Simulation summary

Q: What does HSE give for Si on Al's site next to a vacancy of Al in alpha-Al2O3 (R-3c) (charge +1, spin 3/2, about C3 symmetry, nucleus: Al with 6 O at 1.84 to 1.99 Å, 1.87 Å from the atom with the most spin, mean of 3 alike) (remark: the ground state is unsure; the isotropic part lacks core polarization)?
A: The principal ²⁷Al hyperfine coupling of smallest magnitude is -5.68 MHz, the aluminum-27 A-tensor principal value ranked second by magnitude is -6.73 MHz and the principal ²⁷Al hyperfine coupling of largest magnitude is -7.15 MHz.

Q: What does HSE give for a vacancy–hydrogen defect pair (V_Al–Hᵢ) in wurtzite AlN (charge -1, spin 1/2, about Cs symmetry, nucleus: Al with 4 N at 1.89 to 1.91 Å, 2.8 Å from the atom with the most spin) (remark: the isotropic part lacks core polarization)?
A: The principal ²⁷Al hyperfine coupling of smallest magnitude is 3.22 MHz, the aluminum-27 A-tensor principal value ranked second by magnitude is 3.22 MHz and the principal ²⁷Al hyperfine coupling of largest magnitude is 4.32 MHz.

Q: What does HSE give for Al on Si's site next to C on Si's site in α-quartz SiO2 (P3221) (charge 0, spin 1/2, about C1 symmetry, nucleus: Al with 4 O at 1.70 to 1.84 Å, part of the defect, 3.62 Å from the atom with the most spin) (remark: the isotropic part lacks core polarization)?
A: The principal ²⁷Al hyperfine coupling of smallest magnitude is -0.64 MHz, the aluminum-27 A-tensor principal value ranked second by magnitude is 0.67 MHz and the principal ²⁷Al hyperfine coupling of largest magnitude is -0.69 MHz.

Task: estimate the HSE result for an aluminum–indium defect pair (Al_Si–In_Si) in c-Si (charge -1, spin 1/2, about C3v symmetry, nucleus: Al with 3 Si at 2.39 to 2.40 Å and 1 In at 2.71 Å, part of the defect and with the most spin) (remark: the isotropic part lacks core polarization).
Answer: principal ²⁷Al hyperfine coupling of smallest magnitude 8.70 MHz, aluminum-27 A-tensor principal value ranked second by magnitude 8.71 MHz and principal ²⁷Al hyperfine coupling of largest magnitude 104 MHz